DFT results

formula	case	theory	H–Ti bond length at the defect [Å]
MgO (magnesium oxide)	pair made of a Ti substitutional on Mg and a H interstitial, defect charge -1, point group C3v	PBEsol at r²SCAN's lattice	1.663